Calculated properties

When HfTaSb (space group I4/mmm) is calculated with r²SCAN, the calculated bandgap energy is 0.00 eV.

When LiAlP2S6 (space group P-31c, #163) is calculated with HSE06, the calculated bandgap energy is 3.69 eV.

When TlCuTe (space group Pnma, #62) is calculated with HSE06, the calculated bandgap energy is 0.58 eV.

We ran r2SCAN+rVV10 on scheelite-type zirconium orthogermanate and found that its calculated bandgap energy is 4.62 eV.